DFT results

We ran RPBE//rev-vdW-DF2 on CH2C(C)C(C)CH2 adsorbed on Ru(0001) with an O precoverage of 3.9 nm⁻² (1.02 nm² cell) (remark: the same calculation in rev-vdW-DF2 missed its lab check on clean surfaces; the layer rearranges into a higher form than its reference, and a lower one may exist) and found that its formation energy (against CH4(g) and H2(g)) is 8.53 eV and its change in adsorption energy from the clean surface (positive if weaker) is 1.01 eV.